Crystal & System & Theory & Remark & Result \\
\hline
amorphous SiO$_2$ with 4.1 OH/nm² & tetrakis(tert-butoxo)hafnium adsorbed on a full inhibitor layer of (dimethylamino)trimethylsilane (bound by SiMe3(NMe2) + H* → SiC3H9* + C2H7N; 2.8 per nm²), less one molecule per cell,, 10 Pa gas pressure, 1.45 nm² cell & transition-state theory on HSE06-D3(BJ)//r2SCAN+rVV10 & not checked against measurements; one patch of a glass that a learned potential made; the slab has a lower form; with estimated vibrations & base-10 logarithm of the equilibrium fractional coverage of the intact adsorbate at 250 °C, without reactions -8.2 \\
amorphous Al$_2$O$_3$ with 7.2 OH/nm² & WCl5 adsorbed on a full inhibitor layer of aniline (bound by aniline + OH* → C6H6N* + H2O; 4.5 per nm²), 10 Pa gas pressure, 1.11 nm² cell & transition-state theory on r2SCAN+rVV10 & not checked against measurements; one patch of a glass that a learned potential made; the slab has a lower form; with estimated vibrations & base-10 logarithm of the equilibrium fractional coverage of the intact adsorbate at 400 °C, without reactions -10.4 \\